DFT results

* cubic Sc2O3 (space group Ia-3), Sb on Sc's site, on the 8a site with 6 O neighbours at a mean 2.12 Å: DD-RSH-CAM distance from the Sb atom to its nearest neighbour, O (charge +2) 1.98 Å, displacement of the Sb atom from the lattice site (charge +2) 0.00 Å, distance from the Sb atom to its nearest neighbour, O (charge 0) 2.09 Å, displacement of the Sb atom from the lattice site (charge 0) 0.14 Å
* tetragonal perovskite lead titanate, Sb atom occupying a Pb lattice site: DD-RSH-CAM (remark: this charge state isn't settled) distance from the Sb atom to its nearest neighbour, O (charge +3) 2.01 Å, displacement of the Sb atom from the lattice site (charge +3) 0.38 Å, distance from the Sb atom to its nearest neighbour, O (charge +1) 2.09 Å, displacement of the Sb atom from the lattice site (charge +1) 0.40 Å, distance from the Sb atom to its nearest neighbour, O (charge 0) 2.08 Å, displacement of the Sb atom from the lattice site (charge 0) 0.39 Å
* ferroelectric lithium tantalate (space group R3c, rhombohedral), Sb atom occupying a Ta lattice site: DD-RSH-CAM distance from the Sb atom to its nearest neighbour, O (charge +2) 1.88 Å, displacement of the Sb atom from the lattice site (charge +2) 0.17 Å, distance from the Sb atom to its nearest neighbour, O (charge +1) 1.92 Å, displacement of the Sb atom from the lattice site (charge +1) 0.20 Å, distance from the Sb atom to its nearest neighbour, O (charge 0) 1.94 Å, displacement of the Sb atom from the lattice site (charge 0) 0.06 Å
* ordered Hf$_{0.5}$Zr$_{0.5}$O$_2$ (space group P$\bar{1}$, triclinic), Sb atom occupying a Zr lattice site, ordered alloy: r2SCAN meta-GGA distance from the Sb atom to its nearest neighbour, O (charge +1) 1.99 Å, displacement of the Sb atom from the lattice site (charge +1) 0.08 Å, distance from the Sb atom to its nearest neighbour, O (charge -1) 2.06 Å, displacement of the Sb atom from the lattice site (charge -1) 0.15 Å
* MgO (space group Fm-3m), Sb on Mg's site: HSE06 hybrid DFT distance from the Sb atom to its nearest neighbour, O (charge +3) 1.98 Å, displacement of the Sb atom from the lattice site (charge +3) 0.01 Å, distance from the Sb atom to its nearest neighbour, O (charge +1) 2.21 Å, displacement of the Sb atom from the lattice site (charge +1) 0.00 Å, distance from the Sb atom to its nearest neighbour, O (charge 0) 2.27 Å, displacement of the Sb atom from the lattice site (charge 0) 0.02 Å
* wurtzite ZnO (space group P63mc), Sb on Zn's site: DD-RSH-CAM distance from the Sb atom to its nearest neighbour, O (charge +3) 1.85 Å, displacement of the Sb atom from the lattice site (charge +3) 0.03 Å, distance from the Sb atom to its nearest neighbour, O (charge +2) 1.96 Å, displacement of the Sb atom from the lattice site (charge +2) 0.01 Å, distance from the Sb atom to its nearest neighbour, O (charge +1) 2.00 Å, displacement of the Sb atom from the lattice site (charge +1) 0.26 Å
* zircon-type hafnium silicate, Sb atom occupying a Hf lattice site: HSE06 hybrid DFT distance from the Sb atom to its nearest neighbour, O (charge +1) 2.04 Å, displacement of the Sb atom from the lattice site (charge +1) 0.00 Å, distance from the Sb atom to its nearest neighbour, O (charge -1) 2.22 Å, displacement of the Sb atom from the lattice site (charge -1) 0.00 Å
* tetragonal barium titanate (space group P4mm, tetragonal), Sb atom occupying a Ti lattice site: DD-RSH-CAM (remark: the perfect host is probably unstable at 0 K) distance from the Sb atom to its nearest neighbour, O (charge +1) 1.96 Å, displacement of the Sb atom from the lattice site (charge +1) 0.15 Å, distance from the Sb atom to its nearest neighbour, O (charge 0) 1.96 Å, displacement of the Sb atom from the lattice site (charge 0) 0.14 Å, distance from the Sb atom to its nearest neighbour, O (charge -1) 1.98 Å, displacement of the Sb atom from the lattice site (charge -1) 0.03 Å